First-principles data

crystal; space group; theory; theoretical band gap [eV]; expt.
YOBr; R-3m; HSE06; 4.91; -
Cu₄GeS₄; P2₁/c, monoclinic; HSE06; 1.53; -
SnOF2; Imma; HSE06; 3.45; -
Ca₃PdO₄; C2/m, monoclinic; r2SCAN+rVV10; 1.13; -
Y3Al2; P4/mbm; PBEsol; 0.00; -
Li₂CdS₂; P-3m1, trigonal; r2SCAN; 3.10; -
KTlCuCl₃; Cmcm, orthorhombic; HSE06; 3.14; -
AgNbO₃; C2/m, monoclinic; HSE06; 3.15; AgNbO3 (phase not stated): band gap 2.86 eV
BaSrSb₂O₆; R3, rhombohedral; r2SCAN; 1.35; -
monoclinic ZnWO₄; -; HSE06; 4.41; -
Zn14As2S17; Cm; HSE06; 2.38; -
KNbO₃; R-3, rhombohedral; HSE06; 5.56; -
La₃Os₄Ge₁₆; I4/mmm, tetragonal; r2SCAN; 0.00; -
MgIn₂Te₃I₂; P3m1, trigonal; HSE06; 1.29; -
NaHSe; Pmn21; PBEsol; 2.35; -
KGeAs; P3m1, trigonal; r2SCAN+rVV10; 0.54; -
SrCaTl₆; P4/mmm, tetragonal; r2SCAN; 0.00; -
YTi2O5F; Pmc21; HSE06; 4.62; -
cubic Na₃Sb; -; HSE06; 1.09; Na3Sb (α, P63/mmc): band gap 1.1 eV
NaCd(SCN)₃; P6₃/m, hexagonal; r2SCAN; 3.89; -
TaNbSe₂Cl₂; P3m1, trigonal; HSE06; 1.45; -
CsLiPb₂Te₃; R3m, rhombohedral; HSE06; 1.93; -
KAg₂SbS₄; I-42m, tetragonal; HSE06; 1.41; -
CaSnH; P4/nmm, tetragonal; PBEsol; 0.00; -